W2MoS6 (space group Cm), +2.4% biaxial strain in the (001) plane by HSE06+D3(BJ) → average volume per atom 17 Å³/atom
YNi2GeP (space group I4mm, #107) by PET-OMat-S (machine-learned potential) → ΔH_f -0.9 eV/atom
ordered Mg0.6Zn0.4Te (space group I-4m2, #119), +0.75% [001] uniaxial strain by DFT-r2SCAN → strain averaged over the two transverse directions -0.287 %
SrGa2B2N (space group I4/mmm, #139) by DFT-PBEsol → minimum optical phonon frequency ω_min at the Γ point (imaginary modes negative) 105.5 cm-1
ordered Sr0.5Ca0.5Te (space group R-3m, #166) by DFT-PBEsol (remark: without LO-TO splitting) → maximum zone-center phonon frequency (no LO-TO splitting) 195 cm-1
Ca-Zn-Ni-Ru compound Ca4Zn2Ni3Ru (space group Cm, #8) by DFT-r2SCAN → calculated E_gap 0.0 eV
In3Ga3As2Sb4 (space group P3m1, #156) by DFT-PBEsol → average volume per atom 30 Å³/atom
La2AuGe (lanthanum gold germanide) (space group Fm-3m, #225) by HISS+SOC → D(E) averaged from about 0.2 eV below to about 0.2 eV above E_F 0.957 states/eV per atom, mean carrier speed at the Fermi energy 2.731 10⁵ m/s